| formula | case | theory | remark | result |
|---|---|---|---|---|
| PH3 adsorbed on bare rutile GeO2(110) | coverage 0.93 per nm², intact | r2SCAN+rVV10 | - | deformation energy of the surface 0.48 eV; adsorbate deformation energy 0.20 eV; adsorbate-surface interaction energy E$_{int}$ at the adsorbed geometry -1.88 eV; nonlocal correlation contribution to the adsorption energy (dispersion) -0.24 eV; ΔZPE of adsorption 0.10 eV; maximum harmonic frequency of the adsorbate 2506 1/cm |
| SiH(NMe2)3 adsorbed on Si0.5Ge0.5(100)-(2×1), with one Cl on each dimer atom | molecularly adsorbed at 0.82 per nm² | r2SCAN+rVV10 | the gap nearly closes, so it's sensitive to the cell and method; one random arrangement of the alloy | deformation energy of the surface 0.00 eV; adsorbate deformation energy 0.01 eV; adsorbate-surface interaction energy E$_{int}$ at the adsorbed geometry -0.51 eV; nonlocal correlation contribution to the adsorption energy (dispersion) -0.38 eV |
| CHF3 adsorbed on bare GaAs(110) | coverage 0.74 per nm², intact | r2SCAN+rVV10 | - | deformation energy of the surface 0.01 eV; adsorbate deformation energy 0.01 eV; adsorbate-surface interaction energy E$_{int}$ at the adsorbed geometry -0.32 eV; nonlocal correlation contribution to the adsorption energy (dispersion) -0.15 eV; ΔZPE of adsorption 0.01 eV; maximum harmonic frequency of the adsorbate 3121 1/cm |
| SiMe3(NMe2) adsorbed on Cu(100), with half a layer of Cl in fourfold hollows (c(2×2)) | molecularly adsorbed at 0.99 per nm² | r2SCAN+rVV10 | - | deformation energy of the surface 0.00 eV; adsorbate deformation energy 0.02 eV; adsorbate-surface interaction energy E$_{int}$ at the adsorbed geometry -0.59 eV; nonlocal correlation contribution to the adsorption energy (dispersion) -0.43 eV |
| TMCS on bare Ag(111) | molecularly adsorbed at 0.87 per nm² | r2SCAN+rVV10 | - | deformation energy of the surface 0.01 eV; adsorbate deformation energy 0.01 eV; adsorbate-surface interaction energy E$_{int}$ at the adsorbed geometry -0.56 eV; nonlocal correlation contribution to the adsorption energy (dispersion) -0.38 eV |
| N$_2$O adsorbed on single-layer WSe$_2$ without a substrate | molecularly adsorbed at 0.66 per nm² | r2SCAN+rVV10 | - | deformation energy of the surface 0.00 eV; adsorbate deformation energy 0.00 eV; adsorbate-surface interaction energy E$_{int}$ at the adsorbed geometry -0.18 eV; nonlocal correlation contribution to the adsorption energy (dispersion) -0.12 eV; ΔZPE of adsorption 0.01 eV; maximum harmonic frequency of the adsorbate 2334 1/cm |
| SiMe3(NMe2) adsorbed on bare Ge(111), with adatoms and rest atoms (2×2) | molecularly adsorbed at 0.60 per nm² | r2SCAN+rVV10 | - | deformation energy of the surface 0.08 eV; adsorbate deformation energy 0.14 eV; adsorbate-surface interaction energy E$_{int}$ at the adsorbed geometry -1.20 eV; nonlocal correlation contribution to the adsorption energy (dispersion) -0.38 eV |
| atomic N adsorbed on TiN(111), with a full layer of F in the places of the next N | adsorbate surface density 1.08 × 10¹⁸ m⁻² | r2SCAN+rVV10 | an idealized termination; a bond of the surface opens | deformation energy of the surface 3.73 eV; adsorbate-surface interaction energy E$_{int}$ at the adsorbed geometry -9.01 eV; nonlocal correlation contribution to the adsorption energy (dispersion) 0.05 eV; ΔZPE of adsorption 0.10 eV; maximum harmonic frequency of the adsorbate 813 1/cm |
| EtSH adsorbed on hydroxylated tetragonal SrTiO3(001), SrO-ended, with 3.3 OH that bridge two Sr and 3.3 lattice OH per nm² | coverage 0.83 per nm², intact | r2SCAN+rVV10 | the real surface's reconstruction is left out; the surface is metastable, as it has a lower form; at best metastable, as a reacted form is lower in r2SCAN+rVV10 | deformation energy of the surface 0.11 eV; adsorbate deformation energy 0.04 eV; adsorbate-surface interaction energy E$_{int}$ at the adsorbed geometry -0.97 eV; nonlocal correlation contribution to the adsorption energy (dispersion) -0.28 eV |
| NF$_3$ on clean Cu$_2$O(111) | molecularly adsorbed at 0.81 per nm² | r2SCAN+rVV10 | at best metastable, as a reacted form is lower in r2SCAN+rVV10 | deformation energy of the surface 0.26 eV; adsorbate deformation energy 0.00 eV; adsorbate-surface interaction energy E$_{int}$ at the adsorbed geometry -0.89 eV; nonlocal correlation contribution to the adsorption energy (dispersion) -0.22 eV; ΔZPE of adsorption 0.02 eV; maximum harmonic frequency of the adsorbate 922 1/cm |
| InMe3 adsorbed on bare InAs(110) | coverage 0.64 per nm², intact | r2SCAN+rVV10 | partly dissociated, with a bond stretched by over 18%; at best metastable, as a reacted form is lower in r2SCAN+rVV10 | deformation energy of the surface 0.56 eV; adsorbate deformation energy 2.24 eV; adsorbate-surface interaction energy E$_{int}$ at the adsorbed geometry -4.14 eV; nonlocal correlation contribution to the adsorption energy (dispersion) -0.38 eV |
| N$_2$H$_4$ on clean GaN(10-10) | molecularly adsorbed at 1.01 per nm² | r2SCAN+rVV10 | - | deformation energy of the surface 0.46 eV; adsorbate deformation energy 0.48 eV; adsorbate-surface interaction energy E$_{int}$ at the adsorbed geometry -3.09 eV; nonlocal correlation contribution to the adsorption energy (dispersion) -0.26 eV; ΔZPE of adsorption 0.08 eV; maximum harmonic frequency of the adsorbate 3524 1/cm |
| W(CO)$_6$ adsorbate on the clean (110) face of rutile-structured TiO$_2$ | molecularly adsorbed at 0.87 per nm² | r2SCAN+rVV10 | - | deformation energy of the surface 0.06 eV; adsorbate deformation energy 0.12 eV; adsorbate-surface interaction energy E$_{int}$ at the adsorbed geometry -1.09 eV; nonlocal correlation contribution to the adsorption energy (dispersion) -0.54 eV |
| SiMe3(NMe2) adsorbed on AlN(10-10), with one NH2 on each top Al and one H on each top N | molecularly adsorbed at 1.08 per nm² | r2SCAN+rVV10 | - | deformation energy of the surface 0.01 eV; adsorbate deformation energy 0.01 eV; adsorbate-surface interaction energy E$_{int}$ at the adsorbed geometry -0.61 eV; nonlocal correlation contribution to the adsorption energy (dispersion) -0.38 eV |
| RuCp2 adsorbed on bare 4H-SiC(11-20) | molecularly adsorbed at 0.93 per nm² | r2SCAN+rVV10 | partly dissociated, with a bond stretched by over 18% | deformation energy of the surface 1.03 eV; adsorbate deformation energy 5.76 eV; adsorbate-surface interaction energy E$_{int}$ at the adsorbed geometry -9.97 eV; nonlocal correlation contribution to the adsorption energy (dispersion) -0.81 eV |
| CO on clean, adsorbate-free zinc-blende ZnS(110) | molecularly adsorbed at 0.82 per nm² | r2SCAN+rVV10 | - | deformation energy of the surface 0.13 eV; adsorbate deformation energy 0.00 eV; adsorbate-surface interaction energy E$_{int}$ at the adsorbed geometry -0.63 eV; nonlocal correlation contribution to the adsorption energy (dispersion) -0.11 eV; ΔZPE of adsorption 0.05 eV; maximum harmonic frequency of the adsorbate 2221 1/cm |
| AlMe2(OiPr) adsorbed on hydroxylated monoclinic HfO2(001), with 7.6 bridging OH per nm² | coverage 0.95 per nm², intact | r2SCAN+rVV10 | - | deformation energy of the surface 0.76 eV; adsorbate deformation energy 0.95 eV; adsorbate-surface interaction energy E$_{int}$ at the adsorbed geometry -4.54 eV; nonlocal correlation contribution to the adsorption energy (dispersion) -0.62 eV |
| BCl$_3$ on fluorinated cubic bixbyite In$_2$O$_3$(111) at 10.1 F nm⁻² | molecularly adsorbed at 0.56 per nm² | r2SCAN+rVV10 | one of several forms of this termination; a bond of the surface opens | deformation energy of the surface 1.25 eV; adsorbate deformation energy 1.73 eV; adsorbate-surface interaction energy E$_{int}$ at the adsorbed geometry -4.67 eV; nonlocal correlation contribution to the adsorption energy (dispersion) -0.35 eV; ΔZPE of adsorption 0.04 eV; maximum harmonic frequency of the adsorbate 939 1/cm |
| SiH2(NHtBu)2 adsorbed on Si(100)-(2×1), with one NH2 and one H on each dimer, and every NH2 on the same side of the row | molecularly adsorbed at 0.42 per nm² | r2SCAN+rVV10 | - | deformation energy of the surface 0.06 eV; adsorbate deformation energy 0.02 eV; adsorbate-surface interaction energy E$_{int}$ at the adsorbed geometry -0.75 eV; nonlocal correlation contribution to the adsorption energy (dispersion) -0.41 eV |
| CpZr(NMe2)3 adsorbate on the otherwise clean Pd(111) surface | molecularly adsorbed at 0.95 per nm² | r2SCAN+rVV10 | - | deformation energy of the surface 0.44 eV; adsorbate deformation energy 1.37 eV; adsorbate-surface interaction energy E$_{int}$ at the adsorbed geometry -5.08 eV; nonlocal correlation contribution to the adsorption energy (dispersion) -1.45 eV |
| SiMe4 adsorbed on bare Pt(111) | molecularly adsorbed at 0.94 per nm² | r2SCAN+rVV10 | - | deformation energy of the surface 0.00 eV; adsorbate deformation energy 0.03 eV; adsorbate-surface interaction energy E$_{int}$ at the adsorbed geometry -0.70 eV; nonlocal correlation contribution to the adsorption energy (dispersion) -0.45 eV |
| HBr adsorbate on a bare α-Al$_2$O$_3$(1-102) slab | molecularly adsorbed at 0.82 per nm² | r2SCAN+rVV10 | at best metastable, as a reacted form is lower in r2SCAN+rVV10 | deformation energy of the surface 0.06 eV; adsorbate deformation energy 0.00 eV; adsorbate-surface interaction energy E$_{int}$ at the adsorbed geometry -0.65 eV; nonlocal correlation contribution to the adsorption energy (dispersion) -0.17 eV; ΔZPE of adsorption 0.05 eV; maximum harmonic frequency of the adsorbate 2553 1/cm |
| EtOH adsorbed on β-Si3N4(10-10) with 4.5 NH2 and 4.5 NH per nm² | molecularly adsorbed at 0.76 per nm² | r2SCAN+rVV10 | - | deformation energy of the surface 0.12 eV; adsorbate deformation energy 0.03 eV; adsorbate-surface interaction energy E$_{int}$ at the adsorbed geometry -0.91 eV; nonlocal correlation contribution to the adsorption energy (dispersion) -0.26 eV |
| O$_2$ adsorbate on MgO(111) hydroxylated to 13.1 bridging OH per nm² | molecularly adsorbed at 1.09 per nm² | r2SCAN+rVV10 | the gap nearly closes, so it's sensitive to the cell and method | deformation energy of the surface 0.00 eV; adsorbate deformation energy 0.00 eV; adsorbate-surface interaction energy E$_{int}$ at the adsorbed geometry -0.12 eV; nonlocal correlation contribution to the adsorption energy (dispersion) -0.07 eV; ΔZPE of adsorption 0.00 eV; maximum harmonic frequency of the adsorbate 1503 1/cm |
| C$_2$H$_4$ on bare wurtzite-structured ZnO(10-10) | molecularly adsorbed at 0.75 per nm² | r2SCAN+rVV10 | - | deformation energy of the surface 0.17 eV; adsorbate deformation energy 0.02 eV; adsorbate-surface interaction energy E$_{int}$ at the adsorbed geometry -1.05 eV; nonlocal correlation contribution to the adsorption energy (dispersion) -0.20 eV; ΔZPE of adsorption 0.06 eV; maximum harmonic frequency of the adsorbate 3213 1/cm |
| HNMe2 + clean ZrN(100) adsorption system | molecularly adsorbed at 0.73 per nm² | r2SCAN+rVV10 | - | deformation energy of the surface 0.05 eV; adsorbate deformation energy 0.02 eV; adsorbate-surface interaction energy E$_{int}$ at the adsorbed geometry -1.30 eV; nonlocal correlation contribution to the adsorption energy (dispersion) -0.32 eV |
| PH$_3$ adsorbed on single-layer MoSe$_2$ without a substrate | molecularly adsorbed at 0.66 per nm² | r2SCAN+rVV10 | - | deformation energy of the surface 0.00 eV; adsorbate deformation energy 0.00 eV; adsorbate-surface interaction energy E$_{int}$ at the adsorbed geometry -0.18 eV; nonlocal correlation contribution to the adsorption energy (dispersion) -0.12 eV; ΔZPE of adsorption 0.02 eV; maximum harmonic frequency of the adsorbate 2401 1/cm |
| WCl$_5$ adsorbed at the bare (010) face of β-Ga$_2$O$_3$ | molecularly adsorbed at 0.73 per nm² | r2SCAN+rVV10 | the surface is metastable, as it has a lower form; at best metastable, as a reacted form is lower in r2SCAN+rVV10; a bond of the surface opens | deformation energy of the surface 2.31 eV; adsorbate deformation energy 2.19 eV; adsorbate-surface interaction energy E$_{int}$ at the adsorbed geometry -8.43 eV; nonlocal correlation contribution to the adsorption energy (dispersion) -0.63 eV; ΔZPE of adsorption 0.04 eV; maximum harmonic frequency of the adsorbate 453 1/cm |
| acetylacetone (enol) adsorbed on bare diamond(100), with symmetric dimers (2×1) | molecularly adsorbed at 0.99 per nm² | r2SCAN+rVV10 | at best metastable, as a reacted form is lower in r2SCAN+rVV10 | deformation energy of the surface 2.68 eV; adsorbate deformation energy 6.13 eV; adsorbate-surface interaction energy E$_{int}$ at the adsorbed geometry -14.00 eV; nonlocal correlation contribution to the adsorption energy (dispersion) -0.70 eV |
| SiMe4 adsorbed on α-cristobalite SiO2(101) with 4.9 F per nm² | molecularly adsorbed at 0.61 per nm² | r2SCAN+rVV10 | - | deformation energy of the surface 0.00 eV; adsorbate deformation energy 0.00 eV; adsorbate-surface interaction energy E$_{int}$ at the adsorbed geometry -0.36 eV; nonlocal correlation contribution to the adsorption energy (dispersion) -0.25 eV |
| ClF$_3$* on bixbyite Y$_2$O$_3$(111) fluorinated with 3.1 bridging F per nm² | molecularly adsorbed at 0.52 per nm² | r2SCAN+rVV10 | at best metastable, as a reacted form is lower in r2SCAN+rVV10 | deformation energy of the surface 0.66 eV; adsorbate deformation energy 0.80 eV; adsorbate-surface interaction energy E$_{int}$ at the adsorbed geometry -3.67 eV; nonlocal correlation contribution to the adsorption energy (dispersion) -0.24 eV; ΔZPE of adsorption 0.01 eV; maximum harmonic frequency of the adsorbate 567 1/cm |